DFT results

## LaScGa2 (space group Fm-3m), neutral Ga vacancy, 32-atom cell
DFT-r2SCAN results
mean outward shift of the defect site's first shell of neighbours: -0.025 Å
largest shift of a host atom: 0.088 Å

## Fe2Pt2PdNi (space group Cm), (010) surface, 3.8 Å film
DFT-HSE06 results
density of states within about 0.2 eV of the Fermi level: 0.368 states/eV per atom
spin polarisation near the Fermi level: -29.75 %
largest spin moment on one atom: 3.560 μB

## ordered Mg0.5Zn0.5Ag (space group Fm-3m, #225), Au on the Mg site (AuMg), 1/8 substitution
DFT-PBEsol results
density of states within about 0.4 eV of the Fermi level: 0.280 states/eV per atom

## W4Rh5Zn(110) surface (space group P4/mmm, #123), 7.8 Å thick film
DFT (LDA) results
remark: doubtful: it includes the strain energy of another functional's geometry
surface energy: 3.56 J/m2

## BaSrPt2Ga2 (space group P-3m1), (11-20) surface, 8.7 Å film
DFT-r2SCAN results
mean distance to the nearest neighbour: 2.717 Å
distance between the film's outermost nuclei: 6.809 Å
shortest distance between two atoms: 2.410 Å

## La2Pt3Zn2 (space group P21/m, #11), Au on the Zn site (AuZn), 1/8 substitution
r2SCAN+D3(BJ)-ATM results
density of states within about 0.4 eV of the Fermi level: 0.473 states/eV per atom

## Ta4AlB10 (space group P6/mmm)
DFT-HSE06 results
bulk modulus: 280 GPa

## CdHg2S3(010) surface (space group Cc, #9), 12.4 Å thick film
HISS+SOC results
electron affinity: 4.57 eV

## ScZrS (space group P4/nmm, #129), neutral Sc-on-Zr antisite (ScZr), cell size N_atoms = 24
TM results
density of states within about 0.4 eV of the Fermi level: 0.760 states/eV per atom

## NbMo4 (space group I4/m), (100) surface, 10.6 Å film
DFT-PBEsol results
work function: 4.26 eV

## BaScP2O8 (space group P-3m1, #164), neutral Ba self-interstitial (Ba_i), pure-element reservoirs, 36-atom supercell
DFT-PBEsol results
defect formation energy: -8.33 eV

## Hf3SnSe8 (space group P2/m, #10), neutral Sn-on-Se antisite (SnSe) (site 2 of 3), cell size N_atoms = 24
r2SCAN+D3(BJ) results
mean outward shift of the defect site's first shell of neighbours: 0.182 Å
largest shift of a host atom: 0.488 Å